sodium bismuth vanadium oxide Na4BiVO6 (C2/c, no. 15) | PBE+U | largest local magnetic moment (spin contribution): 1.790 μB
calcium titanium vanadium oxide Ca2TiVO6 (P4/mmm, no. 123), at 6 GPa | GGA-PBEsol (remark: doubtful) | largest local magnetic moment (spin contribution): 0.258 μB